Computed values

Measurements on BN (phase not stated) find a band gap of 6.0 eV (indirect). We ran revPBE+D3(BJ) on wurtzite boron nitride and found that its theoretical band gap is 5.3 eV. We ran PBEsol on HfZrMo2O8 (C222) and found that its net spin moment is 0.3 μ_B/atom. We ran PBE+D3(BJ) on trigonal WMoS3Se (P3m1, #156) (-2.25% biaxial strain parallel to (0001)) and found that its theoretical band gap is 0.8 eV. When orthorhombic RhCu3 (Cmmm, #65) is calculated with PBEsol, the density of electronic states g(E) within roughly 0.2 eV on either side of the Fermi level is 0.718 states/eV per atom and the ⟨vF⟩ is 3.900 10⁵ m/s.